Calculated properties

compound	symmetry	system	theory	result
GaBP2	R3m, rhombohedral	-	LAK	directionally averaged hole effective mass (harmonic mean) 0.277 mₑ
TaWSe4	P-6m2, hexagonal	As replacing Se (AsSe) (next to 3 W), under +0.5% of biaxial strain in the (0001) plane, 25% As	PBEsol	density of electronic states g(E) within roughly 0.4 eV on either side of the Fermi level 0.624 states/eV per atom